{"formula": "BaCdS2", "sg": "Pnma, No. 62", "xc": "r2SCAN+U, scaled to measurement", "photoluminescence (PL) emission energy of divalent manganese from r2SCAN with a Hubbard U correction [eV]": 2.26}
{"formula": "orthorhombic CaO3Ti", "case": "ion: Mn2+, site: Ca", "xc": "r2SCAN+U, scaled to measurement", "photoluminescence (PL) emission energy of divalent manganese from r2SCAN with a Hubbard U correction [eV]": 1.969}